Crystal & Case & Theory & Remark & Log10 of the equilibrium fractional coverage by the intact molecule, ignoring reactions (250 °C) \\
\hline
bare TiN(100) & SiH3(NSi2H6) adsorbed on a full inhibitor layer of aniline (bound by aniline → C6H6N* + ½ H2; 4.5 per nm²), less one molecule per cell,, 1.78 nm² cell, gas at 10 Pa & transition-state theory on optB88-vdW//r²SCAN+rVV10 & not checked against measurements; with estimated vibrations & -4.7 \\